First-principles data

H/Si$_{0.5}$Ge$_{0.5}$(100)-(2×1) (1 H per dimer atom) + HCl (4.9 nm⁻²), recoil ejection of SiHCl2 from the surface, kick along the outward normal to the group SiHCl2 as a whole, which has 1 Si-Ge bond to the surface and whose Si lies 2.42 Å below the highest atom, 1.22 nm² cell at 0 K / r²SCAN molecular dynamics (remark: not checked against measurements) / outward kinetic energy left to the SiHCl2 once it has escaped (estimated after a recoil of 3.079 eV): 0.22 eV / outward kinetic energy left to the SiHCl2 once it has escaped (estimated after a recoil of 3.73 eV): 0.90 eV